Calculated properties

Ag2CdGeTeS3 (Pmn21)
functional: r2SCAN meta-GGA
volume per atom: 24.9 Å3/atom